- SiO2/Si(111) stack, Si atom (bonded to 4 O at 1.60 to 1.63 Å; 3.7 Å from the defect's centre; 1.7 Å into the amorphous SiO2 from the interface) at interstitial H (charge 0; spin moment 1 μB; 2.0 Å into the amorphous SiO2 from the interface) in a stack: PBEsol ΔSCF on HSE06 geometries (remark: atoms' shifts narrowly missed their lab check; one small model of the interface; the mean of any spin-split line; a bond of the stack has broken; the frozen core made Si's shifts 12% too large in test molecules) Si 2p core-level shift relative to the same atom in the defect-free structure 0.00 eV
- SiO2-covered 4H-SiC(11-20), Si atom (bonded to 3 C at 1.88 Å and 1 Si at 2.15 Å; bonded to the added Si; 6.8 Å into the 4H-SiC from the interface) at Si on C's site (charge 0; 6.8 Å into the 4H-SiC from the interface) in a stack: PBEsol ΔSCF on HSE06 geometries (remark: atoms' shifts narrowly missed their lab check; one small model of the interface; the frozen core made Si's shifts 12% too large in test molecules) Si 2p core-level shift relative to the same atom in the defect-free structure -0.66 eV, initial-state term of ΔE_B(Si 2p) relative to the same atom in the defect-free model -0.50 eV, final-state term of ΔE_B(Si 2p) relative to the same atom in the defect-free model -0.16 eV